Computed values

[PET-MAD-S 1.6 (machine-learned potential)] orthorhombic SnC3Si12 (Fmm2) (remark: doubtful: the cell and its end members may not have kept one structure): energy of mixing from CSi3 and SnSi3 in the P-4m2 structure = 129.4 meV/atom
[r²SCAN] orthorhombic Sn3CSi12 (Fmm2) (remark: doubtful: the cell and its end members may not have kept one structure): energy of mixing from CSi3 and SnSi3 in the P-4m2 structure = 37.61 meV/atom